O vacancy near the amorphous-Al<sub>2</sub>O<sub>3</sub>/bixbyite-In<sub>2</sub>O<sub>3</sub>(001) interface, 0.1 Å into the amorphous Al2O3 from interface 1, at a site bonded to 2 Al + 2 In by HSE06 hybrid DFT (remark: one site in one model; a metastable level; includes a wider rearrangement of the stack; not converged with the cell's size; this method missed its lab check; includes rebonding) -> vertical level above valence band of bixbyite In2O3 (charge 0 to +1) 1.31 eV, Franck-Condon relaxation energy in charge state +1 after the vertical transition from 0 1.19 eV, configuration-coordinate difference ΔQ between the +1 and 0 charge states 11.4 amu^½ Å